Simulation summary

We ran MACE-MPA-0 (machine-learned potential) on an In<sub>4</sub>GaAs<sub>5</sub>(100) slab (I-4m2) (6.4 Å film) and found that its surface energy γ is 0.50 J/m^2.
We ran r2SCAN meta-GGA on BaCu2Al (C2/m) (remark: doubtful) and found that its density of states N(E) averaged over approximately E<sub>F</sub> ± 0.4 eV is 0.581 states/eV per atom.
We ran PBE0 on a neutral I vacancy defect (VI) (site 1 of 2) in NbOBrI<sub>2</sub> (C2) (30-atom cell) (remark: doubtful: differences from other cells or methods may come from unequal k-meshes, smearings or other settings) and found that its max. atomic spin moment m<sub>s</sub> is 0.246 Bohr magnetons.
When a Ca<sub>8</sub>Mg<sub>2</sub>Rh(001) slab (C2/m) (20.1 Å film) is calculated with DFT-LDA, the density of states N(E) averaged over approximately E<sub>F</sub> ± 0.2 eV is 0.879 states/eV per atom.